Formula; Case; Functional; Remark; Result
InGaZnO₄:Ca (R3m, 11.1% substitution on the Zn site, [Ca] = 1.4×10²¹ cm⁻³); Ga and Zn on separate crystal planes, periodically arranged neutral dopants, cell fixed to the undoped r2SCAN one, spin-orbit interaction omitted; DFT (r2SCAN); not checked against measurements; "shift of the valence band edge on doping (aligned at the host's cores) -0.081 eV; spectral weight kept by the valence band edge 89 %; share of the valence band edge on Ca 0.7 %; shift of the conduction band edge on doping (aligned at the host's cores) 0.075 eV; spectral weight kept by the conduction band edge 97 %; share of the conduction band edge on Ca 0.4 %"
[TiOF(OH)₃]²⁻ anion in water; dist. sq. pyramidal, mult. = 1; B3LYP-D4/C-PCM with no outer waters; -; "O-H bond length of the most positive H 0.968 Å; zero-point energy 109.4 kJ/mol; coordination number of Ti 5"
clean (111) surface of copper; C atom (bonded to H and 2 C, and to Cu of the surface) of intact adsorbed hexafluoroacetylacetone (enol), adsorbed at a surface density of 1.14 × 10¹⁴ per cm²; r2SCAN+rVV10; -; "bond length C-H 1.08 Å; shortest bond length C-C 1.40 Å; longest bond length C-C 1.47 Å; bond length C-Cu (to the surface) 2.20 Å; height above the adsorbate-free surface's top heavy atom 2.2 Å"
hydroxylated α-Al₂O₃(0001) surface with 15.3 bridging OH groups per nm²; "O atom (in AlClHO; bonded to H and Al; accepting an H bond from O) of the adsorbed product of the step O-AlCl2* + H2O → O-AlCl(OH)* + HCl (earlier: AlCl3 monomer binds at O-H and loses Cl as HCl), adsorbed at a surface density of 0.73 × 10¹⁴ per cm²"; r2SCAN ΔSCF on r2SCAN+rVV10 geometries; "its lab check passed, but had no case like this; the product may have lower forms"; "core-level O 1s binding energy (from the vacuum level of the adsorbate-free surface, calibrated to one measured line) 535.25 eV; core-level O 1s binding-energy shift (relative to the substrate's own line) 1.01 eV; initial-state part of the O 1s shift (relative to the substrate's own line) 0.08 eV; final-state (screening) part of the O 1s shift (relative to the substrate's own line) 0.93 eV"
amorphous InGaZnO_x (In/Ga/Zn molar ratio 3/1/2); "O atom (bonded to 3 In; 3.12 Å from the defect) at an O vacancy holding one H (charge +1; as H on metal; the missing O was bonded to 3 In and 1 Zn; nearest metals Zn at 2.0 Å, In at 2.2 Å, In at 2.5 Å, In at 2.5 Å and In at 3.6 Å)"; DFT (r2SCAN); "not checked against measurements; a learned potential made the glass; without the cell's charged background, about 0.2 eV higher per unit of positive charge; with the core hole its sign may differ"; "initial-state O 1s binding-energy shift (relative to its element's mean in the defect-free film) -0.60 eV; initial-state O 1s binding-energy shift (relative to the same atom without the defect) 0.06 eV"
a-Si₃N₄ with 4.3 NH₂/nm² and 4.3 NH/nm²; "reaction N-H* + Hf(OtBu)4 → N-Hf(OtBu)3* + tBuOH (Hf(OtBu)4 = tetrakis(tert-butoxo)hafnium) at a full inhibitor layer of butanal (bound by butanal → C4H8O*; 0.9 per nm²), in-plane cell area 1.16 nm², pressure of the gas 10 Pa"; transition-state theory on ωB97M-V//r2SCAN+rVV10; "not checked against measurements; its edge-sharing tetrahedra may be unusually reactive; one patch of a glass that a learned potential made; the separated products may be too high; the slab has a lower form; with estimated vibrations"; log10 of the rate constant of desorption of the gaseous product in s⁻¹ (250 °C) 12.1
Zn and Hf co-doped wurtzite AlN (8.33% and 8.33% of cation sites, respectively); (0001) growth plane, -2% biaxial strain, one quasi-random Al₄₀Zn₄Hf₄N₄₈ simulation cell, free of domain walls; DFT (r2SCAN); not checked against measurements; "elastic constant C11 392 GPa; elastic constant C12 167 GPa; elastic constant C13 119 GPa; elastic constant C33 374 GPa; elastic constant C44 97 GPa"
gaseous Nb(OMe)3; name: trimethoxoniobium; PBE0-D3(BJ)//ωB97X-D3(BJ); not checked against measurements; "vertical ionization energy 5.62 eV; adiabatic ionization energy 5.55 eV; adiabatic electron affinity 0.14 eV; anion vertical detachment energy 0.29 eV"